DFT results

Nb2CrFe (Fm-3m) by r2SCAN -> mean Bader basin volume V_Bader of Nb 14.9 Å³, mean Bader basin volume V_Bader of Cr 13.6 Å³, mean Bader basin volume V_Bader of Fe 14.6 Å³